{"formula": "LiH₂N", "sg": "P4̄2₁m", "xc": "PBE+D3(BJ)", "total energy with respect to the I4̄ structure [meV atom⁻¹]": 15.89}